Computed values

(001) orthorhombic tungsten rhenium gallium silicide WRe2Ga3Si3 surface (Pmmn) by RPBE → RPBE ΔE_ads(*C) 1.93 eV, RPBE ΔE_ads(*O) -0.11 eV, ΔE_C* − ΔE_O* (RPBE) 2.04 eV
tetragonal intermetallic Mo3Be2 (P4/mbm), slab: large by RPBE (remark: +0.51 eV and +0.15 eV on other faces) → RPBE ΔE_ads(*C) 0.47 eV
NdCo4B4 (P42/n), (100) surface by RPBE → RPBE ΔE_ads(*C) 1.86 eV
(110) quaternary Heusler CoMnNiSn surface by RPBE → RPBE ΔE_ads(*C) 1.76 eV, RPBE ΔE_ads(*O) -0.08 eV, ΔE_C* − ΔE_O* (RPBE) 1.84 eV
(010) monoclinic C40Si39Ti surface (Pm) by RPBE → RPBE ΔE_ads(*C) 2.64 eV
(0001) trigonal intermetallic Co12Ni12IrAu8 surface (P-3) by RPBE → RPBE ΔE_ads(*C) 2.44 eV
(0001) rhombohedral scandium hafnium aluminum carbide Sc9Hf4Al7C16 surface (R3m) by RPBE → RPBE ΔE_ads(*C) 3.00 eV
ScTaC2 (R-3m), (10-14) surface by RPBE → RPBE ΔE_ads(*C) 2.44 eV
(210) orthorhombic hafnium nickel germanide HfNiGe surface (Pnma) by RPBE → RPBE ΔE_ads(*C) 2.26 eV
(010) monoclinic Na2O4SiZn surface (Pc) by RPBE (remark: relaxed again to a volume 10% larger than its try's) → RPBE ΔE_ads(*C) 5.86 eV
(0001) rhombohedral intermetallic Ni3Pd2Ga10 surface (R-3m) by RPBE → RPBE ΔE_ads(*C) 3.72 eV, energy of adsorption of CH3 (GGA-RPBE) 0.68 eV, RPBE adsorption energy of C relative to that of CH3 3.03 eV
(001) monoclinic strontium oxide Sr32O31 surface (P2/m) by RPBE → RPBE ΔE_ads(*C) 4.87 eV
(001) monoclinic CoIrSSnTe2 surface (P21) by RPBE → RPBE ΔE_ads(*C) 3.58 eV
(0001) trigonal chromium niobium sulfide Cr3Nb9S16 surface (P-3m1) by RPBE → RPBE ΔE_ads(*C) 3.35 eV
(0001) hexagonal molybdenum gallium carbide Mo2Ga2C surface (P63/mmc), slab: large by RPBE → RPBE ΔE_ads(*C) 2.39 eV, RPBE ΔE_ads(*O) -0.39 eV, ΔE_C* − ΔE_O* (RPBE) 2.78 eV
(110) CsCl-type AlRu surface, slab: large by RPBE → RPBE ΔE_ads(*C) 1.50 eV, RPBE ΔE_ads(*O) -0.31 eV, ΔE_C* − ΔE_O* (RPBE) 1.81 eV
SmIrIn (P63mc), (0001) surface by RPBE → RPBE ΔE_ads(*C) 2.50 eV
(010) orthorhombic intermetallic Mg2Pd9Be7 surface (Cmmm) by RPBE → RPBE ΔE_ads(*C) 4.44 eV, energy of adsorption of CH3 (GGA-RPBE) 1.13 eV, RPBE adsorption energy of C relative to that of CH3 3.31 eV
Pd4Se (P-421c) by RPBE (remark: +2.07 eV on another face) → RPBE ΔE_ads(*C) 2.31 eV
(201) tetragonal intermetallic Lu2Pd2In surface (P4/mbm) by RPBE → RPBE ΔE_ads(*C) 2.90 eV, energy of adsorption of CH3 (GGA-RPBE) 0.62 eV, RPBE adsorption energy of C relative to that of CH3 2.28 eV
(110) cubic hafnium ruthenium silicide HfRu8Si7 surface (Pm-3m), slab: large by RPBE → RPBE ΔE_ads(*C) 2.42 eV, RPBE ΔE_ads(*O) -0.69 eV, ΔE_C* − ΔE_O* (RPBE) 3.11 eV
(111) cubic intermetallic LiIrGa2 surface (Fm-3m), slab: large by RPBE (remark: relaxed again to a volume 10% larger than its try's) → RPBE ΔE_ads(*C) 3.39 eV, energy of adsorption of CH3 (GGA-RPBE) 0.70 eV, RPBE adsorption energy of C relative to that of CH3 2.69 eV
Pt4AgAu (C2/m), (001) surface by RPBE → RPBE ΔE_ads(*C) 4.51 eV, energy of adsorption of CH3 (GGA-RPBE) 1.18 eV, RPBE adsorption energy of C relative to that of CH3 3.32 eV
Mg8Rh3IrCu12 (R-3m) by RPBE (remark: +2.32 eV and +2.83 eV on other faces) → RPBE ΔE_ads(*C) 2.52 eV